DFT results

When gaseous Ni(CO) (name: carbonylnickel) is calculated with CCSD(T)//ωB97X-D3(BJ) (remark: a large triples correction), the adiabatic ionization energy is 7.80 eV.
When gaseous CCl2Br2 (name: dibromodichloromethane) is calculated with CCSD(T)//ωB97X-D3(BJ) (remark: not checked against measurements; the ion is at best metastable), the adiabatic ionization energy (the cation is rearranged) is 10.27 eV.
When gaseous SnCl4(py) (name: tetrachloro(pyridine)tin) is calculated with B2GP-PLYP-D3(BJ)//ωB97X-D3(BJ) (remark: not checked against measurements; DFT may falsely share the charge between the ion's pieces), the adiabatic ionization energy (the cation is in loosely held pieces) is 9.44 eV.
When gaseous H2O (name: water) is calculated with PBE0-D3(BJ)//ωB97X-D3(BJ) (remark: not checked against measurements), the adiabatic ionization energy is 12.40 eV.
When gaseous F (name: fluorine atom) is calculated with ωB97M-V//ωB97X-D3(BJ) (remark: not checked against measurements), the adiabatic ionization energy is 17.43 eV.
When gaseous AsH2(OiPr) (name: isopropoxyarsine) is calculated with r2SCAN-D4//ωB97X-D3(BJ) (remark: not checked against measurements; the ion is at best metastable), the adiabatic ionization energy is 8.68 eV, the adiabatic electron affinity is -0.10 eV and the anion vertical detachment energy is 1.09 eV.
When gaseous MoCl2(NEtMe) (name: dichloro(ethylmethylamido)molybdenum) is calculated with ωB97M-V//ωB97X-D3(BJ) (remark: not checked against measurements), the adiabatic ionization energy (the cation is rearranged) is 7.69 eV.
When gaseous SnCl3(NEt2) (name: trichloro(diethylamido)tin) is calculated with ωB97M-V//ωB97X-D3(BJ) (remark: not checked against measurements; the ion is at best metastable), the adiabatic ionization energy is 8.12 eV.
We ran PBE0-D3(BJ)//ωB97X-D3(BJ) on gaseous AlMe(tBu) (name: (tert-butyl)(methyl)aluminium) and found that its adiabatic ionization energy is 6.04 eV.
We ran CCSD(T)//ωB97X-D3(BJ) on gaseous WI3 (name: tungsten triiodide) (remark: not checked against measurements; a ground state's spin is unsure) and found that its adiabatic ionization energy is 7.58 eV.
When gaseous Fe(dmbd) (name: (2,3-dimethylbutadiene)iron) is calculated with ωB97M-V//ωB97X-D3(BJ) (remark: not checked against measurements), the adiabatic ionization energy is 5.92 eV.
We ran ωB97M-V//ωB97X-D3(BJ) on gaseous GaF2(thf) (name: difluoro(tetrahydrofuran)gallium) (remark: not checked against measurements) and found that its adiabatic ionization energy is 6.79 eV.
We ran CCSD(T)//ωB97X-D3(BJ) on gaseous MeCp (name: methylcyclopentadienyl radical) (remark: a ground state's spin is unsure) and found that its adiabatic ionization energy is 8.08 eV.
When gaseous InCl2(PMe3) (name: dichloro(trimethylphosphine)indium) is calculated with ωB97M-V//ωB97X-D3(BJ) (remark: not checked against measurements), the adiabatic ionization energy is 6.32 eV.
We ran PBE0-D3(BJ)//ωB97X-D3(BJ) on gaseous CoCl2(C2H4) (name: dichloro(ethylene)cobalt) (remark: not checked against measurements; a ground state's spin is unsure) and found that its adiabatic ionization energy is 9.21 eV.
When gaseous PMe(NCO) (name: (isocyanato)(methyl)phosphorus) is calculated with ωB97M-V//ωB97X-D3(BJ) (remark: not checked against measurements), the adiabatic ionization energy is 7.72 eV.
When gaseous SeH(CF3) (name: hydrido(trifluoromethyl)selenium) is calculated with PBE0-D3(BJ)//ωB97X-D3(BJ) (remark: not checked against measurements), the adiabatic ionization energy is 9.87 eV, the adiabatic electron affinity is 0.25 eV and the anion vertical detachment energy is 2.11 eV.
We ran r2SCAN-D4//ωB97X-D3(BJ) on gaseous EtSH (name: ethanethiol) and found that its adiabatic ionization energy is 9.00 eV.
When gaseous FeF(CO) (name: carbonylfluoroiron) is calculated with B2GP-PLYP-D3(BJ)//ωB97X-D3(BJ) (remark: not checked against measurements; spin-contaminated), the adiabatic ionization energy is 8.12 eV, the vertical electron affinity is 0.57 eV, the adiabatic electron affinity is 0.80 eV and the anion vertical detachment energy is 0.99 eV.
When gaseous Se(NEtMe) (name: (ethylmethylamido)selenium) is calculated with ωB97M-V//ωB97X-D3(BJ) (remark: not checked against measurements), the adiabatic ionization energy is 7.62 eV.
When gaseous CoCl2(PH3) (name: dichloro(phosphine)cobalt) is calculated with CCSD(T)//ωB97X-D3(BJ) (remark: not checked against measurements; a ground state's spin is unsure), the adiabatic ionization energy is 9.14 eV.
When gaseous Fe(chd)(CO) (name: carbonyl(1,3-cyclohexadiene)iron) is calculated with ωB97M-V//ωB97X-D3(BJ) (remark: not checked against measurements; spin-contaminated), the adiabatic ionization energy is 5.93 eV.
When gaseous ScCl(SMe) (name: chloro(methanethiolato)scandium) is calculated with ωB97M-V//ωB97X-D3(BJ) (remark: not checked against measurements), the adiabatic ionization energy is 6.51 eV.
We ran r2SCAN-D4//ωB97X-D3(BJ) on gaseous CF3CH2OCF2CHF2 (name: 1,1,2,2-tetrafluoroethyl 2,2,2-trifluoroethyl ether) and found that its adiabatic ionization energy is 10.64 eV.